Simulation summary

Compound & Symmetry & System & Theory & Result \\
\hline
NaScZn4N4 & P2/m & - & PBE & mean electron mass 0.15 electron masses \\
ScGaIn$_{2}$O$_{6}$ & No. 146 & - & LDA & elastic constant C44 72.53 GPa; highest zone-centre vibration of the computed cell 636.1 cm⁻¹; Poisson's ratio (Hill average) 0.329; longitudinal speed of sound in a polycrystal 6.766 km/s; transverse speed of sound in a polycrystal 3.419 km/s; elastic Debye temperature 508.5 K \\
ordered Sc$_{0.75}$In$_{0.25}$N & No. 221 & neutral point defect In$_{Sc}$, 32-atom host supercell & PBE & computed widest gap near the Fermi level 0.610 eV; computed gap between filled and empty levels 0.610 eV \\
In & No. 166 & neutral point defect V$_{In}$, 27-atom host supercell & r²SCAN & mean outward shift of the defect site's first shell of neighbours -0.158 Å; largest shift of a host atom 0.372 Å \\
ScNbO$_{4}$ & No. 88 & (001) surface, film thickness 8.0 Å & PBE & surface energy 0.62 J/m² \\
MgSn$_{2}$O$_{5}$ & No. 63 & (001) surface, film thickness 10.2 Å & PBEsol & ionization potential 6.62 eV \\
Pt$_{2}$Sn$_{3}$ & No. 194 & neutral point defect V$_{Sn}$ (6-fold site), 30-atom host supercell & r²SCAN & density of states within about 0.4 eV of the Fermi level 0.350 states/eV per atom \\
MoReS$_{4}$ & No. 51 & ultrathin sheet, 3-layer & rev-vdW-DF2 & work function 4.43 eV \\